Calculated properties

SnSi5Ge6 (space group #6)
functional: PBE
remark: doubtful: the gap is so narrow that the bands may be inverted
hole effective mass (harmonic mean over directions): 0.103 m₀